{"formula": "rutile SnO2", "sg": "P42/mnm", "case": "Ga on Sn's site next to In on Sn's site, charge -1, spin 1/2, about Cs symmetry, nucleus: Sn with 6 O at 2.02 to 2.10 Å, 3.77 Å from the atom with the most spin", "xc": "HSE06 hybrid DFT", "remark": "the isotropic part lacks core polarization", "principal ¹¹⁹Sn hyperfine value (smallest in size) [MHz]": 10.6, "principal ¹¹⁹Sn hyperfine value (middle in size) [MHz]": 11.7, "principal ¹¹⁹Sn hyperfine value (largest in size) [MHz]": 12.1}